{"formula": "amorphous InGaZnO4 (cooled at 270 K/ps)", "case": "nearest metal to an H on metal at an O vacancy holding two H (charge 0)", "xc": "HSE06 ΔSCF on r2SCAN geometries", "remark": "not checked against measurements; a learned potential made the glass; some sites include a lasting rearrangement of the glass", "Zn 2p core-level binding energy shift relative to the Zn average in the defect-free film (maximum over 5 sites where the atom is Zn) [eV]": 0.27, "Zn 2p binding energy shift scatter (1σ, 5 sites where the selected atom is Zn) [eV]": 0.09}
{"formula": "O1 Zn1", "case": "Au substituting for Zn (Au_Zn), charge +1, atom: Zn with 3 O at 1.90 Å, 5.4 Å from the defect", "xc": "PBEsol ΔSCF on r2SCAN geometries", "remark": "such values missed their lab check, which had only other elements", "binding-energy shift of the Zn 2p photoemission peak from its position in the defect-free material [eV]": 1.09}
{"formula": "amorphous In-Ga-Zn-O (In:Ga:Zn = 3:1:2)", "case": "Zn atom (neighbours O at 1.92, 1.98 and 2.03 Å; H at 1.71 Å; nearest metal In at 2.88 Å; 1.71 Å from the defect) at an O vacancy holding one H (charge +1; as H on metal; the missing O was bonded to 2 In, 1 Ga and 1 Zn; nearest metals Zn at 2.0 Å, In at 2.1 Å, Ga at 2.3 Å, In at 2.5 Å and Zn at 3.2 Å)", "xc": "LAK ΔSCF on r2SCAN geometries", "remark": "not checked against measurements; a learned potential made the glass; without the cell's charged background, about 0.2 eV higher per unit of positive charge", "XPS chemical shift ΔE_b of the Zn 2p level relative to its mean in the defect-free film [eV]": 0.58}
{"formula": "amorphous HfO2 on an amorphous InGaZn4O7 substrate", "case": "Zn atom (bonded to 5 O at 1.97 to 2.30 Å; 6.1 Å into the amorphous InGaZn4O7 from the interface) in a stack", "xc": "HSE06 ΔSCF", "remark": "atoms' shifts narrowly missed their lab check; one small model of the interface", "Zn 2p BE shift (reference: mean peak position inside the amorphous InGaZn4O7 film) [eV]": -0.47}
{"formula": "amorphous In-Ga-Zn-O (In:Ga:Zn = 2:2:1)", "case": "Zn atom (neighbours O at 1.99, 1.99, 2.07, 2.16 and 2.43 Å; nearest metal Ga at 2.75 Å), quenched structure 6, no defects", "xc": "LAK ΔSCF on r2SCAN geometries", "remark": "not checked against measurements; a learned potential made the glass", "XPS chemical shift ΔE_b of the Zn 2p level relative to its mean in the defect-free film [eV]": 0.16}
{"formula": "amorphous In-Ga-Zn-O (In:Ga:Zn = 1:1:2)", "case": "Zn atom (neighbours O at 2.04, 2.05, 2.17, 2.27 and 2.39 Å; H at 1.82 Å; nearest metal In at 3.10 Å; 1.82 Å from the defect) at interstitial H (charge -1; as H on metal; nearest metals Zn at 1.8 Å, In at 1.9 Å, Zn at 2.9 Å, Ga at 3.0 Å and Zn at 3.2 Å)", "xc": "r2SCAN ΔSCF", "remark": "not checked against measurements; a learned potential made the glass; usually not the lowest form at this charge; without the cell's charged background, about 0.2 eV higher per unit of positive charge", "XPS chemical shift ΔE_b of the Zn 2p level relative to its mean in the defect-free film [eV]": -0.17}
{"formula": "amorphous In-Ga-Zn-O (In:Ga:Zn = 2:1:2)", "case": "Zn atom (neighbours O at 1.92, 1.95, 1.99 and 2.04 Å; nearest metal Zn at 2.92 Å), quenched structure 2, no defects", "xc": "LAK ΔSCF on r2SCAN geometries", "remark": "not checked against measurements; a learned potential made the glass", "XPS chemical shift ΔE_b of the Zn 2p level relative to its mean in the defect-free film [eV]": -0.24}
{"formula": "amorphous In-Ga-Zn-O (In:Ga:Zn = 2:1:1)", "case": "metal with a share of the trapped electrons at an O vacancy (charge 0)", "xc": "LAK ΔSCF on r2SCAN geometries", "remark": "not checked against measurements; a learned potential made the glass; some sites may ionize in a larger cell", "Zn 2p core-level binding energy shift relative to the Zn average in the defect-free film (maximum over 5 sites where the atom is Zn) [eV]": 0.48, "Zn 2p binding energy shift scatter (1σ, 5 sites where the selected atom is Zn) [eV]": 0.32}
{"formula": "amorphous In-Zn oxide (In:Zn = 1:1)", "case": "Zn atom (neighbours O at 1.97, 1.99, 2.04 and 2.11 Å; nearest metal In at 3.13 Å; 3.66 Å from the defect) at an O vacancy (charge +2; the missing O was bonded to 3 In; nearest metals In at 1.9 Å, In at 2.1 Å, In at 2.6 Å, Zn at 2.9 Å and Zn at 3.3 Å)", "xc": "LAK ΔSCF on r2SCAN geometries", "remark": "not checked against measurements; a learned potential made the glass; without the cell's charged background, about 0.2 eV higher per unit of positive charge", "XPS chemical shift ΔE_b of the Zn 2p level relative to its mean in the defect-free film [eV]": 0.63}
{"formula": "amorphous In-Ga-Zn-O (In:Ga:Zn = 5:1:3)", "case": "metal with a share of the trapped electrons at an O vacancy (charge 0)", "xc": "HSE06 ΔSCF on r2SCAN geometries", "remark": "not checked against measurements; a learned potential made the glass; some sites may ionize in a larger cell", "Zn 2p core-level shift (CLS) averaged over 5 Zn sites and referenced to the mean Zn binding energy in the defect-free film [eV]": 0.02, "Zn 2p XPS binding-energy shift from the element's average in the defect-free film (lowest of 5 sites occupied by Zn) [eV]": -0.21, "Zn 2p core-level binding energy shift relative to the Zn average in the defect-free film (maximum over 5 sites where the atom is Zn) [eV]": 0.14, "Zn 2p binding energy shift scatter (1σ, 5 sites where the selected atom is Zn) [eV]": 0.14}
{"formula": "amorphous InZnO_x (In/Zn = 1/5)", "case": "Zn atom (with a share of the trapped electrons; neighbours O at 1.95 and 2.03 Å; H at 1.78 Å; nearest metal Zn at 2.42 Å; 1.78 Å from the defect) at an O vacancy holding one H (charge -1; as H on metal; the missing O was bonded to 4 Zn; nearest metals Zn at 1.8 Å, Zn at 1.9 Å, Zn at 2.2 Å, Zn at 2.8 Å and Zn at 3.4 Å)", "xc": "LAK ΔSCF on r2SCAN geometries", "remark": "not checked against measurements; a learned potential made the glass; it may ionize in a larger cell; metals trap two of the electrons, and in HSE06 such forms are almost never as stable as charge +1; without the cell's charged background, about 0.2 eV higher per unit of positive charge", "XPS chemical shift ΔE_b of the Zn 2p level relative to its mean in the defect-free film [eV]": 0.56}
{"formula": "amorphous GaZnO_x (Ga/Zn = 1/1)", "case": "Zn atom (neighbours O at 1.92, 1.94 and 2.14 Å; H at 1.68 Å; nearest metal Zn at 3.05 Å; 1.68 Å from the defect) at an O vacancy holding one H (charge +1; as H on metal; the missing O was bonded to 2 Ga and 2 Zn; nearest metals Zn at 1.8 Å, Zn at 2.0 Å, Ga at 2.5 Å, Zn at 3.0 Å and Ga at 3.0 Å)", "xc": "r2SCAN ΔSCF", "remark": "not checked against measurements; a learned potential made the glass; without the cell's charged background, about 0.2 eV higher per unit of positive charge", "XPS chemical shift ΔE_b of the Zn 2p level relative to its mean in the defect-free film [eV]": 0.03}